Br (Cmce), at 4 gigapascals by HSE06+D3 (remark: doubtful) → electron effective mass 2.72 electron masses